DFT results

According to r²SCAN, a Ga atom (with a share of the trapped electrons; neighbours O at 1.86, 1.88 and 1.90 Å; nearest metal In at 2.64 Å; 2.19 Å from the defect) at an O vacancy holding one H (charge -1; as H on metal; the missing O was bonded to 2 Ga and 1 Zn; nearest metals Ga at 2.0 Å, Ga at 2.2 Å, In at 2.6 Å, Zn at 2.6 Å and Ga at 3.3 Å) in amorphous InGaZnO4 of low density (5.24 g/cm³) (remark: such values missed their lab check; a learned potential made the glass; it may ionize in a larger cell; metals trap two of the electrons, and in HSE06 such forms are almost never as stable as charge +1) has a NQCC C_Q for Ga-71 of 22.4 MHz and an electric-field-gradient (EFG) asymmetry η of 0.74.
At the ωB97M-V/SMD//B3LYP-D4 level, the aqueous cleavage of the Si-O bond of Si(OH)-O at a bridgehead of the cage Si(OSiH2O)3SiH (a cluster model of SiO2) by acid hydrolysis with H3O⁺ (3 further explicit waters, etchant at 1 mol/L, associative path) (remark: this method missed its lab check; probably too high, as the hydronium must stay beside the bond) shows a ΔG(separated reactants → reactant complex) at 25 °C of 41.7 kJ mol⁻¹, a Gibbs free energy of the first transition state (Si-O bond formation and H transfer) relative to the separated reactants at 25 °C of 85.8 kJ mol⁻¹, a Gibbs free energy of the first intermediate (adduct) relative to the separated reactants at 25 °C of 81.4 kJ mol⁻¹, a ΔG‡(TS2, H transfer) measured from the separated reactants at 25 °C of 89.1 kJ mol⁻¹, a ΔG(separated reactants → adduct Int2) at 25 °C of 82.6 kJ mol⁻¹ and a G_rel of the 3rd TS (Si–O bond scission with H transfer, T = 25 °C, zero at isolated reactants) of 92.7 kJ mol⁻¹.
According to r2SCAN-D4//ωB97X-D3(BJ), the gas-phase ion-pair formation e⁻ + IrF3(OH) → IrF3⁺ + OH⁻ + e⁻ (remark: not checked against measurements; includes a large, rough spin-orbit shift; a ground state's spin is unsure) has a thermochemical reaction threshold ΔE(0 K) of 12.60 eV.
At the HSE level, Ru_i in 4H-silicon carbide (charge-state-specific ground-state geometry) (remark: not checked against measurements) shows a relaxation volume in charge state +1 with the Fermi level at the valence band maximum of 12.8 Å3, a relaxation volume for q = +1, EF at the CBM of 13.2 Å3, a strain derivative of the defect formation energy, dE_f/dε, for biaxial tension in the (001) plane, q = +1, EF at the VBM of -428 meV/%, a strain derivative of the defect formation energy for uniaxial stress along [100] (tensile strain positive), charge state +1, EF at the VBM, minimum over defect orientations of -187 meV/% and a max. dE_f/dε over orientations (uniaxial stress ∥ [100], tensile ε > 0, q = +1, EF = E_VBM) of -134 meV/%.
According to one-shot HSE06 on r2SCAN+rVV10 orbitals and geometries, a polar o-phase (Pca21) HfO2 (011) film with 8 layers of metal ions and vacuum on both sides (top and bottom surfaces each with 1 NH replacing oxygen per 37 Å² cell, polar direction c) (remark: not checked against measurements) has a bulk energy difference ΔE, parent phase minus monoclinic (P21/c) phase of 71.9 meV per cation.
According to PBEsol ΔSCF on HSE06 geometries, an O atom (bonded to 3 Al at 1.77 to 1.97 Å; 4.0 Å into the amorphous Al2O3 from the interface) in a stack of amorphous Al2O3 on an amorphous InGaZnO4 substrate (remark: atoms' shifts narrowly missed their lab check; one small model of the interface; the band offset between the layers probably has the wrong sign) has a ΔEB(O 1s) referenced to the average line position inside the a-InGaZnO4 layer of 1.03 eV, an O 1s binding energy shift without final-state screening, measured from the average line inside the amorphous InGaZnO4 of -0.31 eV and a total minus initial-state O 1s core-level shift (both relative to the mean line inside the amorphous InGaZnO4) of 1.34 eV.
At the optB88-vdW//rev-vdW-DF2 level, CH3CH2O adsorbed on Rh(111) precovered with 9.9 CO per nm² (1.01 nm² cell) (remark: the same calculation in rev-vdW-DF2 missed its lab check on clean surfaces) shows an E_form (ref. CH4(g), H2O(g), H2(g)) of 1.54 eV and a ΔE_ads relative to the clean surface (positive = weaker adsorption) of 0.44 eV.
At the r2SCAN+rVV10 level, single Na atom on freestanding monolayer 1H-MoSe2 with an O_Se substitutional defect in the upper face (remark: this method missed its lab check) shows a binding strength at the deepest site, measured from the isolated atom (positive if bound) of 1.72 eV, an ETS (through-sheet penetration, free atom = 0) of 3.75 eV, a lowest-energy-site energy with respect to bulk sodium of -0.59 eV, a transition-state energy for passing through the sheet, relative to bulk Na of 4.88 eV, a most favorable site energy, adatom on the perfect sheet as reference of -0.53 eV and a transition-state energy for passing through the sheet, relative to an adatom on the pristine sheet of 4.94 eV.